Simulation summary

1. LaScOS2 in P4/nmm, on the lattice of LaScOSe2: HSE06 calculated smallest valence-to-conduction band gap at the same k-point 1.522 eV, optical transition energy (median) 6.287 eV